Q: What does DFT (PBEsol) give for Sc_Zr (q = 0) (next to 12 Zn and 4 Zr) in ScZn8Zr3 in P3m1 (36-atom cell, from the pure elements)?
A: The E_f is -0.03 eV.

Task: estimate the hybrid DFT (HSE06) result for an AgGdMg(10-10) slab in P-62m (6.6 Å film) (remark: not the ground state; doubtful: the cell's symmetry or starting geometry may have kept it from a lower structure).
Answer: work function φ 3.21 eV

Q: What does DFT (r2SCAN) give for the (100) surface of TiV5 in Cmmm (8.6 Å film)?
A: The surface formation energy is 2.43 J/m^2.

Task: estimate the DFT (r2SCAN) result for V_Al (q = 0) in Al2B2Fe in P4/mbm (40-atom cell).
Answer: average DOS within approximately ±0.4 eV of the Fermi level 0.359 states/eV per atom, net spin magnetization integrated over the cell 0.008 Bohr magnetons and largest on-site spin moment 0.009 Bohr magnetons